Task: estimate the HSE06@PBE result for orthorhombic lithium chloride (LiCl) (Immm, No. 71) (biaxially strained by -2% in the (110) plane).
Answer: calculated largest eigenvalue gap in the neighborhood of the Fermi level 7.894 eV and calculated occupied-unoccupied gap 7.894 eV
In experiments on unstrained LiCl (rock salt, Fm-3m), the band gap is 9.4 eV (mostly low-temperature values).

Task: estimate the DFT-PBE result for nitrogen incorporated on the oxygen sublattice (N_O) (site 1 of 2) in rhombohedral NbTaNa2O6 (R3, No. 146) (substitution level 1/18).
Answer: calculated largest eigenvalue gap in the neighborhood of the Fermi level 1.613 eV and calculated occupied-unoccupied gap 0.000 eV

Task: estimate the DFT (LDA) result for Ga substituting for Ge in GeSi7 (P-43m) (25% Ga).
Answer: calculated largest eigenvalue gap in the neighborhood of the Fermi level 0.306 eV and calculated occupied-unoccupied gap 0.000 eV

Task: estimate the DFT-PBEsol result for SnSiO4 (P2).
Answer: calculated largest eigenvalue gap in the neighborhood of the Fermi level 2.158 eV and calculated occupied-unoccupied gap 2.158 eV